First-principles data

According to PBE0-D3(BJ), the gas-phase reaction Mo(NEtMe)6 + NH3 → Mo(NH2)(NEtMe)5 + HNEtMe has a transition-state imaginary wavenumber (magnitude) of 1074 cm⁻¹, a transition-state N-H bond length (bond being broken) of 1.194 Å, a transition-state Mo-N bond length (bond being broken) of 2.406 Å, a r‡(N···H), forming of 1.345 Å and a r‡(Mo···N), forming of 2.250 Å.

According to PBE0-D3(BJ), the gas-phase reaction Al(NEt2)3 → AlH(NEt2)2 + EtN=CHMe has a transition-state imaginary wavenumber (magnitude) of 555 cm⁻¹, a transition-state C-H bond length (bond being broken) of 1.771 Å, a transition-state Al-N bond length (bond being broken) of 1.971 Å and a r‡(Al···H), forming of 1.720 Å.

According to PBE0-D3(BJ), the gas-phase reaction GeCl3(NHEt) → GeCl3(NH2) + C2H4 has a transition-state imaginary wavenumber (magnitude) of 2000 cm⁻¹, a transition-state C-H bond length (bond being broken) of 1.420 Å, a transition-state N-C bond length (bond being broken) of 1.970 Å and a r‡(N···H), forming of 1.322 Å.

According to PBE0-D3(BJ), the gas-phase reaction SnMe3(NiPr2) → SnMe3(NHiPr) + propene has a transition-state imaginary wavenumber (magnitude) of 1199 cm⁻¹, a transition-state C-H bond length (bond being broken) of 1.655 Å, a transition-state N-C bond length (bond being broken) of 1.552 Å and a r‡(N···H), forming of 1.164 Å.

At the PBE0-D3(BJ) level, the gas-phase reaction SiH2Br2 + HF → SiHFBr2 + H2 shows a transition-state imaginary wavenumber (magnitude) of 1108 cm⁻¹, a transition-state F-H bond length (bond being broken) of 1.198 Å, a transition-state Si-H bond length (bond being broken) of 1.665 Å, a forming H-H bond length in the transition state of 0.984 Å and a r‡(Si···F), forming of 1.906 Å.

At the PBE0-D3(BJ) level, the gas-phase reaction MoOF3 + NH3 → MoOF2(NH2) + HF shows a transition-state imaginary wavenumber (magnitude) of 75 cm⁻¹, a transition-state N-H bond length (bond being broken) of 1.816 Å, a transition-state Mo-F bond length (bond being broken) of 3.067 Å, a r‡(F···H), forming of 0.943 Å and a r‡(Mo···N), forming of 1.965 Å.

At the PBE0-D3(BJ) level, the gas-phase reaction S(OMe)2 → SH(OMe) + HCHO shows a transition-state imaginary wavenumber (magnitude) of 819 cm⁻¹, a transition-state C-H bond length (bond being broken) of 1.945 Å, a transition-state S-O bond length (bond being broken) of 1.616 Å and a r‡(S···H), forming of 1.448 Å.

According to PBE0-D3(BJ), the gas-phase reaction Al(N(CH3)2)(C2H5)2 → AlH(N(CH3)2)(C2H5) + C2H4 has a ν<sub>imag</sub> of the transition state (magnitude) of 683 cm⁻¹, a breaking C-H bond distance at the TS of 1.704 Å, a breaking Al-C bond distance at the TS of 2.143 Å and a d(Al–H) at the transition state for the incipient bond of 1.674 Å.

At the PBE0-D3(BJ) level, the gas-phase reaction TiF4 + H2O → TiF3(OH) + HF shows a transition-state imaginary wavenumber (magnitude) of 616 cm⁻¹, a transition-state O-H bond length (bond being broken) of 1.242 Å, a transition-state Ti-F bond length (bond being broken) of 2.096 Å, a r‡(F···H), forming of 1.105 Å and a r‡(Ti···O), forming of 1.946 Å.

At the PBE0-D3(BJ) level, the gas-phase reaction SbH2(NMe2) → SbH3 + MeN=CH2 shows a transition-state imaginary wavenumber (magnitude) of 873 cm⁻¹, a transition-state C-H bond length (bond being broken) of 2.042 Å, a transition-state Sb-N bond length (bond being broken) of 2.180 Å and a r‡(Sb···H), forming of 2.122 Å.

At the PBE0-D3(BJ) level, the gas-phase reaction GaH2(SMe) → GaH + MeSH shows a transition-state imaginary wavenumber (magnitude) of 948 cm⁻¹, a transition-state Ga-H bond length (bond being broken) of 1.606 Å, a transition-state Ga-S bond length (bond being broken) of 2.528 Å and a r‡(S···H), forming of 1.856 Å.

At the PBE0-D3(BJ) level, the gas-phase reaction GaMe2(NHEt) → GaHMe2 + HN=CHMe shows a transition-state imaginary wavenumber (magnitude) of 584 cm⁻¹, a transition-state C-H bond length (bond being broken) of 1.726 Å, a transition-state Ga-N bond length (bond being broken) of 2.076 Å and a r‡(Ga···H), forming of 1.697 Å.

At the PBE0-D3(BJ) level, the gas-phase reaction TiF4 + SiH4 → TiHF3 + SiH3F shows a transition-state imaginary wavenumber (magnitude) of 289 cm⁻¹, a transition-state Si-H bond length (bond being broken) of 1.695 Å, a transition-state Ti-F bond length (bond being broken) of 1.987 Å, a r‡(Ti···H), forming of 1.808 Å and a r‡(F···Si), forming of 1.839 Å.

At the ωB97M-V level, the gas-phase reaction SrCp2 + NH3 → SrCp(NH2) + CpH shows a transition-state imaginary wavenumber (magnitude) of 554 cm⁻¹, a transition-state N-H bond length (bond being broken) of 1.656 Å, a transition-state Sr-C bond length (bond being broken) of 3.017 Å, a r‡(C···H), forming of 1.234 Å and a r‡(Sr···N), forming of 2.442 Å.

According to PBE0-D3(BJ), the gas-phase reaction PH2(SH) → PH + H2S has a transition-state imaginary wavenumber (magnitude) of 718 cm⁻¹, a transition-state P-H bond length (bond being broken) of 2.030 Å, a transition-state P-S bond length (bond being broken) of 2.269 Å and a r‡(S···H), forming of 1.396 Å.

According to PBE0-D3(BJ), the gas-phase reaction Te(OiPr)2 + NH3 → Te(NH2)(OiPr) + iPrOH has a transition-state imaginary wavenumber (magnitude) of 213 cm⁻¹, a transition-state N-H bond length (bond being broken) of 1.504 Å, a transition-state Te-O bond length (bond being broken) of 2.218 Å, a r‡(O···H), forming of 1.056 Å and a r‡(Te···N), forming of 2.218 Å.

According to PBE0-D3(BJ), the gas-phase reaction Al(C2H5)2(EtCp) → Al(cyclo[C(CH2CH2)CHCHCHCH])(C2H5) + C2H6 has a ν<sub>imag</sub> of the transition state (magnitude) of 1452 cm⁻¹, a breaking C-H bond distance at the TS of 1.525 Å, a breaking Al-C bond distance at the TS of 2.182 Å and a d(C–H) at the transition state for the incipient bond of 1.434 Å.

According to PBE0-D3(BJ), the gas-phase reaction SiCl3OC(CH3)(CHC(CH3)(O)) → CH3CCC(CH3)O + SiCl3OH has a ν<sub>imag</sub> of the transition state (magnitude) of 1327 cm⁻¹, a breaking C-H bond distance at the TS of 1.222 Å, a breaking C-O bond distance at the TS of 2.179 Å and a d(O–H) at the transition state for the incipient bond of 1.462 Å.

According to PBE0-D3(BJ), the gas-phase reaction CH2CCHC(CH2)OH → CH2CCHCCH + H2O has a ν<sub>imag</sub> of the transition state (magnitude) of 594 cm⁻¹, a breaking C-H bond distance at the TS of 1.638 Å, a breaking C-O bond distance at the TS of 1.458 Å and a d(O–H) at the transition state for the incipient bond of 1.159 Å.

At the PBE0-D3(BJ) level, the gas-phase reaction CoBr2 + SiH4 → CoHBr + SiH3Br shows a transition-state imaginary wavenumber (magnitude) of 120 cm⁻¹, a transition-state Si-H bond length (bond being broken) of 1.763 Å, a transition-state Co-Br bond length (bond being broken) of 2.395 Å, a r‡(Co···H), forming of 1.640 Å and a r‡(Br···Si), forming of 2.493 Å.

At the PBE0-D3(BJ) level, the gas-phase reaction GaI3 + H2S → GaI2(SH) + HI shows a transition-state imaginary wavenumber (magnitude) of 180 cm⁻¹, a transition-state S-H bond length (bond being broken) of 1.975 Å, a transition-state Ga-I bond length (bond being broken) of 2.945 Å, a r‡(I···H), forming of 1.731 Å and a r‡(Ga···S), forming of 2.275 Å.

According to ωB97M-V, the gas-phase reaction TaF4(OiPr) → TaHF4 + Me2CO has a transition-state imaginary wavenumber (magnitude) of 144 cm⁻¹, a transition-state C-H bond length (bond being broken) of 2.031 Å, a transition-state Ta-O bond length (bond being broken) of 2.148 Å and a r‡(Ta···H), forming of 1.820 Å.

According to PBE0-D3(BJ), the gas-phase reaction SiEt(NMe2)3 → SiH(NMe2)3 + C2H4 has a transition-state imaginary wavenumber (magnitude) of 705 cm⁻¹, a transition-state C-H bond length (bond being broken) of 1.604 Å, a transition-state Si-C bond length (bond being broken) of 2.254 Å and a r‡(Si···H), forming of 1.613 Å.

At the PBE0-D3(BJ) level, the gas-phase reaction SnMe3(nPr) → SnHMe3 + propene shows a transition-state imaginary wavenumber (magnitude) of 839 cm⁻¹, a transition-state C-H bond length (bond being broken) of 1.777 Å, a transition-state Sn-C bond length (bond being broken) of 2.480 Å and a r‡(Sn···H), forming of 1.946 Å.

According to PBE0-D3(BJ), the gas-phase reaction InMe2(nPr) → InHMe2 + propene has a transition-state imaginary wavenumber (magnitude) of 834 cm⁻¹, a transition-state C-H bond length (bond being broken) of 1.684 Å, a transition-state In-C bond length (bond being broken) of 2.377 Å and a r‡(In···H), forming of 1.873 Å.

At the PBE0-D3(BJ) level, the gas-phase reaction Be(NEtMe)2 → BeH(NEtMe) + MeN=CHMe shows a transition-state imaginary wavenumber (magnitude) of 181 cm⁻¹, a transition-state C-H bond length (bond being broken) of 2.029 Å, a transition-state Be-N bond length (bond being broken) of 1.771 Å and a r‡(Be···H), forming of 1.405 Å.

At the PBE0-D3(BJ) level, the gas-phase reaction Si(OH)(OtBu)3 + HF → SiF(OH)(OtBu)2 + tBuOH shows a transition-state imaginary wavenumber (magnitude) of 301 cm⁻¹, a transition-state F-H bond length (bond being broken) of 1.357 Å, a transition-state Si-O bond length (bond being broken) of 1.775 Å, a r‡(O···H), forming of 1.046 Å and a r‡(Si···F), forming of 2.102 Å.

According to PBE0-D3(BJ), the gas-phase reaction In(OiPr)3 + NH3 → In(NH2)(OiPr)2 + iPrOH has a transition-state imaginary wavenumber (magnitude) of 1083 cm⁻¹, a transition-state N-H bond length (bond being broken) of 1.336 Å, a transition-state In-O bond length (bond being broken) of 2.192 Å, a r‡(O···H), forming of 1.187 Å and a r‡(In···N), forming of 2.158 Å.

At the PBE0-D3(BJ) level, the gas-phase reaction InCl2(OEt) → InHCl2 + MeCHO shows a transition-state imaginary wavenumber (magnitude) of 727 cm⁻¹, a transition-state C-H bond length (bond being broken) of 1.639 Å, a transition-state In-O bond length (bond being broken) of 2.158 Å and a r‡(In···H), forming of 1.854 Å.

At the PBE0-D3(BJ) level, the gas-phase reaction Al(N(CH3)2)2F → AlH(N(CH3)2)F + CH3NCH2 shows a ν<sub>imag</sub> of the transition state (magnitude) of 555 cm⁻¹, a breaking C-H bond distance at the TS of 1.744 Å, a breaking Al-N bond distance at the TS of 1.957 Å and a d(Al–H) at the transition state for the incipient bond of 1.71 Å.

At the PBE0-D3(BJ) level, the gas-phase reaction Rh(acac)3 + H2O → Rh(OH)(acac)2 + Hacac (acac: acetylacetonato) shows a transition-state imaginary wavenumber (magnitude) of 548 cm⁻¹, a transition-state O-H bond length (bond being broken) of 1.452 Å, a transition-state Rh-O bond length (bond being broken) of 2.098 Å, a r‡(O···H), forming of 1.091 Å and a r‡(Rh···O), forming of 1.982 Å.

According to PBE0-D3(BJ), the gas-phase reaction Zr(CH3)2Cp2 → Zr(CH2)Cp2 + CH4 has a ν<sub>imag</sub> of the transition state (magnitude) of 1241 cm⁻¹, a breaking C-H bond distance at the TS of 1.657 Å, a breaking Zr-C bond distance at the TS of 2.517 Å and a d(C–H) at the transition state for the incipient bond of 1.381 Å.